DFT results

* an extra Ir atom in amorphous silicon oxycarbide with 9% C and no H, charge -1, Fermi level at mid-gap, mean over cells' lowest sites: r2SCAN+rVV10 on r2SCAN geometries (remark: not checked against measurements; the glass is a bond-switching model; the glass settled further in some cells) solution energy (against bulk Ir) 3.90 eV, solution energy (against a free Ir atom) -3.67 eV
* amorphous SiO_x network with stoichiometry x = 1.5 (represented by Si44O66), one HF molecule, site of lowest insertion energy in one supercell, nearest atom of the unperturbed glass 2.42 Å from its center, tightest contact H–O 1.48 Å: PBE0-D3(BJ) on r2SCAN+rVV10 geometries (remark: not checked against measurements; the glass is a bond-switching model) solution energy (from the free gas, negative if bound) -0.48 eV
* extra Fe atom in amorphous fluorosilicate glass (SiOF) with 7% F, net charge 0, mean of per-cell minimum-energy sites: HSE06 on r2SCAN geometries (remark: not checked against measurements; the glass is a bond-switching model) solution energy (against a free Fe atom) -0.60 eV
* NiSi2 (space group Fm-3m), Sb on Si's site, rich limits set by the pure elements or spontaneous vacancies, ignoring other compounds: r2SCAN (remark: not checked against measurements) solution energy (Ni-rich, Sb from bulk Sb) 1.96 eV, solution energy (Si-rich, Sb from bulk Sb) 2.13 eV
* NiAl (space group Pm-3m), Ca on Al's site: optB86b-vdW on r2SCAN geometries (remark: not checked against measurements) solution energy (against bulk Ca and bulk Al) 2.42 eV
* vanadium aluminum carbide (space group P63/mmc, no. 194), point defect Ni_{V}: PBEsol on r2SCAN geometries (remark: not checked against measurements) solution energy (against bulk Ni and bulk V) 1.78 eV
* Be_i in amorphous TiSi, seeded in the largest open-volume sites and relaxed, site-averaged: r2SCAN (remark: not checked against measurements; a learned potential made the glass) solution energy (against bulk Be) -0.02 eV
* Ru2Al3 (space group I4/mmm, no. 139), point defect Sb_{Al}, most favorable crystallographically distinct site, rich conditions limited only by the pure elements or spontaneous vacancies, no other intermetallics or compounds included: PBEsol on r2SCAN geometries (remark: not checked against measurements) solution energy (Ru-rich, Sb from bulk Sb) -0.08 eV, solution energy (Al-rich, Sb from bulk Sb) 1.04 eV
* tungsten (space group Im-3m, no. 229), point defect Y_{W}: r2SCAN (remark: not checked against measurements) solution energy (against bulk Y) 2.33 eV
* titanium monosilicide (space group Pnma, no. 62), point defect Rh_{i}: PBEsol on r2SCAN geometries (remark: not checked against measurements) solution energy (against bulk Rh) 2.66 eV
* a-TiSi2O6, one Cl2 molecule, site of lowest insertion energy in one supercell, nearest atom of the unperturbed glass 2.98 Å from its center, tightest contact Cl–O 3.22 Å: rev-vdW-DF2 on r2SCAN+rVV10 geometries (remark: not checked against measurements; a learned potential made the glass; bonds of the glass change; for the intact gas, which may also react with the glass) solution energy (from the free gas, negative if bound) -0.47 eV
* RhSi (space group Pnma), interstitial Mn: optB86b-vdW on r2SCAN geometries (remark: not checked against measurements) solution energy (against bulk Mn) 2.52 eV
* Ti2AlN (space group P63/mmc, no. 194), point defect Zn_{N}: r2SCAN (remark: not checked against measurements) solution energy (against bulk Zn and N2) 7.74 eV
* niobium disilicide (space group P6222, no. 180), point defect Pt_{Nb}, rich limits from the elemental reference phases or the onset of spontaneous vacancy formation, neglecting secondary compound phases: optB86b-vdW on r2SCAN geometries (remark: not checked against measurements) solution energy (Nb-rich, Pt from bulk Pt) 1.70 eV, solution energy (Si-rich, Pt from bulk Pt) 0.10 eV
* TaN (space group P-6m2), Sn on Ta's site, rich limits set by the pure elements or spontaneous vacancies, ignoring other compounds: r2SCAN (remark: not checked against measurements) solution energy (Ta-rich, Sn from bulk Sn) 5.38 eV, solution energy (N-rich, Sn from bulk Sn) 2.73 eV
* Sb interstitial in hydrogenated amorphous silicon (a-Si:H, 10 at.% H), charge q = -1, EF − E_VBM = Eg/2, mean of the per-cell minimum-energy sites: PBEsol on r2SCAN geometries (remark: not checked against measurements; a learned potential made the glass; the glass settled further in some cells; this method may prefer other sites) solution energy (against bulk Sb) -0.05 eV, solution energy (against a free Sb atom) -3.15 eV
* titanium disilicide (space group Cmcm, no. 63), point defect Os_{Si}, most favorable crystallographically distinct site, rich conditions limited only by the pure elements or spontaneous vacancies, no other intermetallics or compounds included: optB86b-vdW on r2SCAN geometries (remark: not checked against measurements) solution energy (Ti-rich, Os from bulk Os) -0.23 eV, solution energy (Si-rich, Os from bulk Os) 0.62 eV
* tungsten disilicide (space group I4/mmm, no. 139), chlorine trapped by the silicon vacancy, Cl adjacent to 5 W and 5 Si, including the cost of creating the Si vacancy, relative to gas-phase Cl2 and pure silicon: r2SCAN (remark: not checked against measurements; vacancy energies converge slowly with the cell's size in this crystal) solution energy (without zero-point energy) 4.14 eV, solution energy (with zero-point energy) 4.17 eV
* iridium monosilicide (space group Pnma, no. 62), point defect I_{i}, energetically most favorable site, I supplied by HI precursor, H2 given off: r2SCAN+rVV10 on rescaled r2SCAN geometries (remark: not checked against measurements; the lowest interstitial has a host atom off its site, which may take a high barrier to reach; the small cell strains the interstitial, raising its energy) solution energy (without zero-point energy) 5.75 eV, solution energy (with zero-point energy from r2SCAN) 5.78 eV
* rhodium aluminide (space group Pm-3m, no. 221), point defect Zr_{Rh}: optB86b-vdW on r2SCAN geometries (remark: not checked against measurements; may not be converged with the cell's size) solution energy (against bulk Zr and bulk Rh) 3.11 eV
* purple plague (space group Fm-3m, no. 225), point defect Zn_{Au}: RPBE on r2SCAN geometries (remark: not checked against measurements) solution energy (against bulk Zn and bulk Au) 1.46 eV
* extra Zn atom in borophosphosilicate glass with 3 B and 2 P per 14 Si, net charge 0, mean of per-cell minimum-energy sites: r2SCAN+rVV10 on r2SCAN geometries (remark: not checked against measurements; the glass is a bond-switching model) solution energy (against bulk Zn) 1.02 eV, solution energy (against a free Zn atom) -0.67 eV
* La_i in amorphous Cu50Zr50, seeded in the largest open-volume sites and relaxed, site-averaged: PBEsol on r2SCAN geometries (remark: not checked against measurements; a learned potential made the glass) solution energy (against bulk La) 1.21 eV, solution energy at the easiest hop's saddle (against bulk La) 2.67 eV
* MoP (space group P-6m2), Re on Mo's site: RPBE on r2SCAN geometries (remark: not checked against measurements) solution energy (against bulk Re and bulk Mo) 0.86 eV
* Ta2N (space group P-31m), interstitial Na: optB86b-vdW on r2SCAN geometries (remark: not checked against measurements) solution energy (against bulk Na) 8.44 eV
* niobium diboride (space group P6/mmm, no. 191), point defect Be_{i}: RPBE on r2SCAN geometries (remark: not checked against measurements; it pushes an atom of B off its site) solution energy (against bulk Be) 4.85 eV
* Ni2Al3 (space group P-3m1, no. 164), point defect Fe_{Al}, lowest-energy inequivalent site: optB86b-vdW on r2SCAN geometries (remark: not checked against measurements) solution energy (against bulk Fe and bulk Al) 1.82 eV
* W2C (space group P-31m), Bi on W's site, rich limits set by the pure elements or spontaneous vacancies, ignoring other compounds: RPBE on r2SCAN geometries (remark: not checked against measurements) solution energy (W-rich, Bi from bulk Bi) 5.48 eV, solution energy (C-rich, Bi from bulk Bi) 5.43 eV
* palladium silicide (space group P-62m, no. 189), point defect B_{i}, B incorporated from B2H6 with loss of H2, at its preferred site coordinated to 2 Si and 3 Pd: r2SCAN (remark: not checked against measurements) solution energy (without zero-point energy) 1.13 eV, solution energy (with zero-point energy) 0.77 eV
* extra Mg atom in borophosphosilicate glass with 3 B and 2 P per 14 Si, net charge 0, mean of per-cell minimum-energy sites: r2SCAN (remark: not checked against measurements; the glass is a bond-switching model) solution energy (against bulk Mg) -1.77 eV, solution energy (against a free Mg atom) -3.48 eV
* Ti3SiC2 (space group P63/mmc), Au on C's site: optB86b-vdW on r2SCAN geometries (remark: not checked against measurements) solution energy (against bulk Au and diamond) 5.67 eV
* Sb_i in amorphous Si3N4, net charge 0, mean of per-cell minimum-energy sites: PBEsol on r2SCAN geometries (remark: not checked against measurements; a learned potential made the glass; charge or spin leaves the guest in some cells; the guest binds to a flaw of the glass in some cells; this method may prefer other sites) solution energy (against bulk Sb) 2.76 eV, solution energy (against a free Sb atom) -0.34 eV